Computed values

compound & system & functional & remark & result \\
\hline
α-cristobalite SiO2(101) with 4.9 single silanols per nm² & surface O atom (bonded to H and Si, and to Zr of the adsorbate; level with the adsorbate-free surface's top heavy atom) beside reacted Zr(OiPr)4 (turned into C12H29O4Zr (with H from the slab, on O)), coverage 0.61 per nm² & r²SCAN on r²SCAN+rVV10 geometries & other products may be lower & net Bader charge of the oxygen atom in the ground state -1.48 e; Bader charge of O with the core hole (hole charge included) -0.91 e \\
amorphous Si40O40N18C10H14 cell representing SiOCN with 11 at.% H & reaction Si-N + H2S → Si-SH + H-N of one molecule with one Si-N bond, for one typical Si–N bond of length 1.81 Å, Si bound to 2 O and 2 N, departing N bound to 3 Si, Si–N–Si angles of 106° and 127° to this bond & PBE0-D3(BJ) on r²SCAN+rVV10 geometries & barely checked against measurements; the glass is a bond-switching model; probably about 0.2 eV too low, to judge by coupled cluster on molecules & ΔE‡ (relative to the separated gas molecule and glass) 2.00 eV; energy barrier relative to the most stable pre-reaction complex at the bond 2.45 eV \\
interphase-boundary diffusion of Li along coincidence-matched Rh(111)/Al-terminated α-Al2O3(0001) & 3:1 surface unit cells, twist angle 30°, in-plane strain in Al2O3 of -2.2% and -2.2% & RPBE & the same calculation in r2SCAN missed its lab check; an idealized interface; the cell's two interfaces act on each other across the thin layer & energy difference between substitutional Li and the most stable state of Li there 0.25 eV; energy of the Li_Rh–V_Rh pair relative to the most stable Li state there 0.41 eV; ΔE of the Li interstitial or interstitialcy vs. the most stable Li configuration there 0.00 eV \\
Si(100)-(2×1):H with one H bonded to each Si of every dimer & band of the scissor of CH2 bonded to two C (one mode per cell) at the reacting site after the step Si-H* + Ru(EtCp)(dmpd) → Si-Ru(EtCp)* + Hdmpd (dmpd = 2,4-dimethylpentadienyl), in-plane cell area of 1.2 nm² & rev-vdW-DF2 & the product may have lower forms & harmonic frequency 1411 cm^-1 \\